HLiO6Ta2 (R3, No. 146) by r2SCAN meta-GGA -> E_f -2.51 eV/atom
ordered PtGe0.5Si0.5 (Pmc2_1, No. 26) by DFT (PBEsol) -> E_f -0.59 eV/atom